When AuCuSn2 (P-3m1, no. 164) is calculated with RPBE, the electronic DOS in a window of about ±0.2 eV centered on the Fermi energy is 0.349 states/eV per atom and the average electron speed at the Fermi level is 11.07 10⁵ m/s. We ran GFN1-xTB (tight binding) on Si3Ge (C2) and found that its alloy formation energy referenced to the P43212 phases of germanium and silicon is -61.57 meV/atom. When a (110) slab of CsCl-type LuAu (15.0 Å film) is calculated with PET-MAD-S 1.6 (machine-learned potential), the surface energy γ is 1.32 J/m^2. When a (001) slab of magnesium oxide (Fm-3m, no. 225) (10.5 Å film) is calculated with HSE06@PBE, the calculated minimum direct band gap is 5.205 eV. When bulk MgO (rock-salt, Fm-3m) is measured, the band gap is 7.8 eV (approximate). We ran DFT (PBE) on Ga substituting for Ge in GeSiO4 (P-421m) (1 in 4) and found that its substitutional energy is 1.01 eV. We ran rev-vdW-DF2 on thorium diantimonide (P4/nmm, no. 129) and found that its electronic DOS in a window of about ±0.2 eV centered on the Fermi energy is 0.423 states/eV per atom. We ran DFT (PBEsol) on a (010) slab of TiW4 (Fmmm, no. 69) (6.7 Å film) and found that its mean nearest-neighbor separation is 2.681 Å, its film thickness measured between the outermost atomic centers is 4.570 Å and its minimum nearest-neighbour distance is 2.657 Å. When a nanosheet of ReWS4 is calculated with r2SCAN meta-GGA, the electronic DOS in a window of about ±0.4 eV centered on the Fermi energy is 0.408 states/eV per atom.